Calculated properties

Calculations on a neutral Pb-on-Br antisite (Pb_Br) in HPbOBr in Pnma (supercell of 32 atoms) with r2SCAN meta-GGA yield a net spin magnetization integrated over the cell of 2.999 Bohr magnetons and a largest on-site spin moment of 0.725 Bohr magnetons.

With DFT-LDA, we obtain for In substituting for Hf (site 2 of 2) in Hf3ZrO8 in Pmm2 (1 in 6) (remark: doubtful) a net spin magnetization integrated over the cell of 0.008 Bohr magnetons and a largest on-site spin moment of 0.001 Bohr magnetons.

Calculations on a neutral Al vacancy (6-fold site) in Mg3Al2O6 in R3m (44-atom cell) with r2SCAN meta-GGA yield a net spin magnetization integrated over the cell of 2.999 Bohr magnetons and a largest on-site spin moment of 0.445 Bohr magnetons.

Calculations on Al-site Mg (Mg_Al) in w-AlN (1 in every 18 substituted) with SCAN yield a net spin magnetization integrated over the cell of 0.974 Bohr magnetons and a largest on-site spin moment of 0.222 Bohr magnetons.

With DFT-LDA, we obtain for Si-site Bi (Bi_Si) in 2H-SiC (1 in every 18 substituted) (remark: doubtful: the moment doesn't fit the electron count, so bands are partly filled on this k-mesh) a net spin magnetization integrated over the cell of 0.519 Bohr magnetons and a largest on-site spin moment of 0.053 Bohr magnetons.

Calculations on O-site N (N_O) in low quartz (SiO2) (N doping level: 16.7%) with DFT-LDA yield a net spin magnetization integrated over the cell of 1 Bohr magnetons and a largest on-site spin moment of 0.282 Bohr magnetons.

With LDA+U, we obtain for Li-site Mn (Mn_Li) in ordered Na0.5Li0.5NbO3 in R3 (1 in every 4 substituted) (remark: doubtful: the moment doesn't fit the electron count, so bands are partly filled on this k-mesh) a net spin magnetization integrated over the cell of 5.168 Bohr magnetons and a largest on-site spin moment of 4.618 Bohr magnetons.

With PBE+D3(BJ), we obtain for a neutral Se-on-Bi antisite (Se_Bi) (site 3 of 3) in nevskite (BiSe) (supercell of 36 atoms) (remark: doubtful) a net spin magnetization integrated over the cell of 0.486 Bohr magnetons and a largest on-site spin moment of 0.034 Bohr magnetons.